Computed values

missing O atom with H added, near the boundary of amorphous ZrO2 on amorphous Al2O3, 0.1 Å into the a-Al2O3 from interface 1 / DFT-r2SCAN (remark: one site in one model; includes a wider rearrangement of the stack; a lower structure may be missing; the passivant doesn't stay bonded at the defect; its depth differs with its charge; not checked against measurements) / H binding energy relative to interstitial H 4.7 Å into a-Al2O3, positive if bound, EF at the VBM of a-ZrO2: 0.40 eV